DFT results

crystal; space group; theory; result; measured
LiNbTe₂; P6₃/mmc; DFT-r2SCAN; "density 6.42 g/cm³; energy above the convex hull of competing phases 23 meV per atom; cohesive energy (E_coh) 3.91 eV atom⁻¹"; -
ScInPb₂; P4/mmm; r2SCAN+rVV10; "density 9.41 g/cm³; cohesive energy (E_coh) 3.51 eV atom⁻¹; density of states at the Fermi level 0.516 per eV per atom"; -
SrNd₃ON₃; P4/mmm; DFT-r2SCAN; "density 6.99 g/cm³; energy above the convex hull of competing phases 26 meV per atom"; -
BiSCl (bismuth thiochloride); P3m1; r2SCAN+rVV10; "density 5.45 g/cm³; energy above the convex hull of competing phases 54 meV per atom; cohesive energy (E_coh) 3.09 eV atom⁻¹"; BiSCl (Pnma): density = 6.04 g/cm³ (298 K, X-ray)
AgBe₃AlS₅; P3m1; DFT-r2SCAN; "density 3.35 g/cm³; cohesive energy (E_coh) 4.32 eV atom⁻¹"; -
KAc5Te6S6; Pmm2; r2SCAN+rVV10; "density 6.71 g/cm³; energy above the convex hull of competing phases 1 meV per atom; cohesive energy (E_coh) 4.82 eV atom⁻¹; density of states at the Fermi level 0.15 per eV per atom"; -
SnGeF4; P21; optB86b-vdW; density 4.39 g/cm³; -
SnNbO₃Cl; Cc; DFT-r2SCAN; "density 4.69 g/cm³; energy above the convex hull of competing phases 93 meV per atom; cohesive energy (E_coh) 5.36 eV atom⁻¹"; -
CsCeCuS3; Cmcm; DFT-r2SCAN; "density 4.42 g/cm³; energy above the convex hull of competing phases -106 meV per atom; cohesive energy (E_coh) 4.53 eV atom⁻¹"; -
NbPt; Pmma; DFT-r2SCAN; "density 14.68 g/cm³; energy above the convex hull of competing phases 18 meV per atom; cohesive energy (E_coh) 6.75 eV atom⁻¹; density of states at the Fermi level 0.54 per eV per atom"; -
BaCeCl₃F₃; P6̄; DFT-r2SCAN; "density 4.38 g/cm³; energy above the convex hull of competing phases 107 meV per atom; cohesive energy (E_coh) 4.79 eV atom⁻¹"; -
CaNbO3(OH); P21; DFT-r2SCAN; "density 4.05 g/cm³; energy above the convex hull of competing phases 33 meV per atom; cohesive energy (E_coh) 5.88 eV atom⁻¹"; -